{"formula": "zinc-blende ZnS", "sg": "F-43m", "case": "Bi on Zn's site", "xc": "r²SCAN with HSE06 band edges", "remark": "spin-orbit coupling matters here, and is left out; the host's gap may be too narrow", "(+/0) charge transition level above the VBM [eV]": 2.46, "donor ionization energy (+/0) [eV]": 0.92, "acceptor ionization energy (0/-) [eV]": 3.13, "(0/-) charge transition level below the CBM [eV]": 0.25}
{"formula": "TS of the protolysis Sn(CH3)4(g) + HCl(g) → Sn(CH3)3Cl(g) + CH4(g)", "case": "reaction path with 2S+1 = 1", "xc": "ωB97X-D3(BJ)", "distance between the Sn and C atoms of the bond being broken [Å]": 2.34, "Sn-C Mayer bond order (breaking bond)": 0.61, "distance between the H and Cl atoms of the bond being broken [Å]": 1.64, "H-Cl Mayer bond order (breaking bond)": 0.45, "forming Sn–Cl bond length [Å]": 3.03, "Mayer bond order of the incipient Sn···Cl bond": 0.27}